1. monoclinic Ca6LaZn2 (C2/m, monoclinic): r2SCAN meta-GGA E_form -0.1 eV atom⁻¹
2. monoclinic Na2ZrS3 (C2/m, monoclinic): r2SCAN meta-GGA electron effective mass at 12° from [101] 0.64 m₀, electron effective mass me* along the b direction 0.75 m₀, electron effective mass at 10° from [10−1] 1.4 m₀
3. orthorhombic Pd14PtCu (Amm2, orthorhombic): r2SCAN meta-GGA Pd 4d projected DOS at the Fermi level (states/eV per Pd atom) 1.15, Pt 5d projected DOS at the Fermi level (states/eV per Pt atom) 1.38, Cu 3d projected DOS at the Fermi level (states/eV per Cu atom) 0.33
4. tetragonal Nb4CoAs (P4/mcc, tetragonal): r2SCAN meta-GGA ⟨ε2^inter⟩ (800–2500 nm) 48
5. monoclinic Li4PdIrO6 (C2, monoclinic): r2SCAN meta-GGA effective density of states at the valence band edge at 300 K 3.2e+20 per cm³, E(VB) − E(VB−1) in the spin channel of the valence-band maximum 0.08 eV, absolute VBM↑–VBM↓ separation 0.22 eV
6. monoclinic Li(H2S)(SH) (C2/m, monoclinic): r2SCAN+rVV10 average Bader volume of Li 3.7 Å^3, average Bader volume of H 6.6 Å^3, average Bader volume of S 35.3 Å^3
7. triclinic Zr3MoMn8 (P1, triclinic): r2SCAN meta-GGA plasma energy ħω_p 1.41 eV, r.m.s. Fermi speed 1.16 ×10⁵ m/s, product of resistivity and mean free path 30.9 ×10⁻¹⁶ Ω m², ωp,min 1.29 eV, ħω_p (max) 1.56 eV, ρ0λ along the best axis 26.1 ×10⁻¹⁶ Ω m²
8. tetragonal ZnRuTeO6 (P4_2nm, tetragonal): r2SCAN meta-GGA magnitude of CQ(Ru) 191 MHz, highest nuclear quadrupole resonance frequency of ruthenium 57.1 MHz, Vzz at the Te nucleus 4.55 ×10²¹ V/m², asymmetry parameter η of the Te EFG tensor 0.79
9. BaLaCuSe3 (Pnma): r2SCAN+rVV10 shifted to the HSE06 gap refractive index n (λ → ∞) 2.54, electronic dielectric constant 6.48, n(589 nm) 2.77, long-wavelength refractive-index anisotropy 0.086, birefringence value (Δn) at λ = 589 nm 0.077, direct optical absorption onset E_onset at 1 μm⁻¹ 2.38 eV
10. tetragonal La5AgIn4 (P4/mmm, tetragonal): r2SCAN meta-GGA La 5d projected DOS at the Fermi level (states/eV per La atom) 0.75, La 4f projected DOS at the Fermi level (states/eV per La atom) 0.084, Ag 4d projected DOS at the Fermi level (states/eV per Ag atom) 0.044, In 5s projected DOS at the Fermi level (states/eV per In atom) 0.033, In 5p projected DOS at the Fermi level (states/eV per In atom) 0.31
11. NaEuCl4 (P2/c): r2SCAN+rVV10 shifted to the HSE06 gap refractive index n (λ → ∞) 1.82, electronic dielectric constant 3.32, n(589 nm) 2.33, long-wavelength refractive-index anisotropy 0.167, birefringence value (Δn) at λ = 589 nm 0.535, direct optical absorption onset E_onset at 1 μm⁻¹ 2.07 eV
12. tetragonal Mg2RhIr2Zn5 (P4/mbm, tetragonal): r2SCAN meta-GGA reflectivity for light of wavelength 450 nm 43 %, reflectivity for light of wavelength 550 nm 45 %, reflectivity for light of wavelength 633 nm 45 %, reflectivity for light of wavelength 650 nm 46 %
13. YSiF7 (P21): r2SCAN + SOC SOC-corrected r2SCAN band gap 8.57 eV
14. Mg2Au8Ga (Immm): r2SCAN meta-GGA Au–Ga nearest-neighbor distance 2.51 Å, Mg–Au nearest-neighbor distance 2.79 Å, first-neighbor distance r(Au–Au) 2.82 Å
15. tetragonal Ca2Pd5Al2Sn (P4/mbm, tetragonal): r2SCAN meta-GGA width of the energy range where the principal components of Re ε differ in sign 0.00 eV, ⟨ε2^inter⟩ (800–2500 nm) 39
16. hexagonal RuTa4S8 (P6_3/mmc, hexagonal): r2SCAN meta-GGA Ru 4d orbital occupancy per atom 7.0, occupied Ru 4d band centre relative to EF -2.69 eV, Ta 5d orbital occupancy per atom 4.0, S 3p orbital occupancy per atom 4.4, occupied S 3p band centre relative to EF -4.23 eV